Ga<sub>2</sub>AlN<sub>3</sub> in #156, (11-20) biaxial strain, ε = +1% by PET-OMAD-S (machine-learned potential) -> energy difference ΔE with respect to the unstrained lattice 2.518 meV per atom, mean in-plane stress (negative in compression) 3.657 GPa
CdSnSiGeO7 in P1, +2.4% uniaxial strain along [010] by r²SCAN -> energy difference ΔE with respect to the unstrained lattice 2.937 meV per atom, σ (uniaxial, tension positive) 3.336 GPa